Simulation summary

Cr₃(PO₄)₂ [#14]
functional: Boltzmann equation in r²SCAN+U
remark: without scattering by spins
κ_L,max/κ_L,min at 300 K from the r²SCAN+U phonon BTE: 1.38
r2SCAN+U BTE phonon thermal conductivity κ_ph in the direction of poorest heat conduction at 300 K: 5.35 W m⁻¹ K⁻¹
average κ_lat (r2SCAN+U, 300 K): 6.03 W m⁻¹ K⁻¹

W₄Mo₅ [#139], (332) surface
functional: DFT-r2SCAN
surface energy: 3.38 J m⁻²

LiAgGeF₆ [#163]
functional: DFT-r2SCAN
cell volume per atom: 13.0 A^3/atom

Pr2Dy3Si4 [P21/c], (001) surface
functional: DFT-r2SCAN
work function Φ: 3.13 eV

LiSr₄In₃ [#166]
functional: r²SCAN+rVV10
current spin polarisation (positive for majority spin): 0.00 %
square root of the Fermi-surface average of v_F²: 5.13 10⁵ m/s
minimum plasma frequency over all directions: 3.23 eV
resistivity × mean free path (ρλ): 24.3 10⁻¹⁶ Ω m²
ρ_0λ along the optimal transport axis: 22.8 10⁻¹⁶ Ω m²
resistivity–mean free path product along the least favorable axis: 25.0 10⁻¹⁶ Ω m²

KCuTiSe₃ [#11]
functional: Boltzmann equation in the hybrid HSE06
proportion of lattice thermal conductivity due to interband phonon tunnelling at 300 K (Boltzmann transport, HSE06): 12.34 %
max/min LTC anisotropy at 300 K (DFT-HSE06 + BTE): 4.39
lattice thermal conductivity along the least conductive direction at 300 K (BTE, HSE06): 0.61 W m⁻¹ K⁻¹
average phonon linewidth-to-frequency ratio at 300 K from the Boltzmann transport equation with HSE06: 3.96 %
directionally averaged HSE06 κ_L at 300 K: 1.7 W m⁻¹ K⁻¹

TbOsGa₃ [#221]
functional: DFT-r2SCAN
ratio of the second-largest to the largest principal plasma energy: 1
α_sol (flat surface): 48 %
visible light transmission (VLT) at 10 nm film thickness: 21 %
−ε_1/ε_2 at 300 nm: 0.00
reflectivity at 300 nm: 46 %
polarization-dependent reflectance difference (300 nm): 0 points

MnFeSi [P-3m1]
functional: DFT-r2SCAN
E_f: -0.27 eV atom⁻¹

Mn₅Ir [#65]
functional: DFT-r2SCAN
ratio of the second-largest to the largest principal plasma energy: 0.89
α_sol (flat surface): 45 %
visible light transmission (VLT) at 10 nm film thickness: 17 %
−ε_1/ε_2 at 633 nm: 0.00
reflectivity at 633 nm: 55 %
polarization-dependent reflectance difference (633 nm): 5 points

β-AgVO₃ [#8]
functional: HSE06 with spin-orbit coupling
HSE06+SOC band gap: 2.71 eV

La3Sc5O12 [Ia-3d]
functional: HSE06+D3
net magnetization: 0.00 μB/atom

Zr2TiO6 [P42/mnm]
functional: r²SCAN, of the electrons alone, at long wavelengths
birefringence magnitude: 0.138
refractive index: 2.311

GaF3 [R-3c], temperature: 300
functional: Boltzmann equation in the hybrid HSE06
average lattice thermal conductivity at 300 K from the Boltzmann transport equation (HSE06): 8.11 W m⁻¹ K⁻¹
lattice thermal conductivity along the least conductive direction at 300 K (BTE, HSE06): 7.14 W m⁻¹ K⁻¹
max/min LTC anisotropy at 300 K (DFT-HSE06 + BTE): 1.41
average phonon linewidth-to-frequency ratio at 300 K from the Boltzmann transport equation with HSE06: 2.30 %
proportion of lattice thermal conductivity due to interband phonon tunnelling at 300 K (Boltzmann transport, HSE06): 5.09 %

ordered In₀.₅Ga₁.₅O₃ [#8]
functional: r²SCANh
static dielectric constant: 13.4

NdGaSb₂ [#122]
functional: DFT-r2SCAN
bulk modulus: 65 GPa

π-GdBO₃ [#15]
functional: r²SCAN, with HSE06's ε∞
static dielectric constant: 12.0

Ru3AlSi2 [Pmma]
functional: linear response in r²SCAN
λ_e-ph: 0.12

La₂YO₃ [#164]
functional: DFT-r2SCAN
net magnetization: 0.00 μB/atom

Zr₅O₂N₅ [#12], (101) surface
functional: DFT-r2SCAN
work function Φ: 3.71 eV

ZrAl8C7 [R-3m]
functional: DFT-r2SCAN
shear elastic modulus: 131 GPa
modulus of elasticity in tension: 315 GPa

alpha-BaCr₂O₇, (111̄) surface, no spin
functional: r²SCAN+U
ionization potential (IP): 8.08 eV

TlLaTe₄ [#125], (001) surface
functional: r²SCAN+rVV10
remark: may be polar
surface energy: 0.45 J m⁻²

Ta₂Ni₃S₈ [#55]
functional: DFT-r2SCAN
r2SCAN Boltzmann-transport lattice thermal conductivity κ_l along the best-conducting direction at 300 K: 37.73 W m⁻¹ K⁻¹

BaMo₃O₁₀ [#14]
functional: r²SCANh
cell volume per atom: 13.8 A^3/atom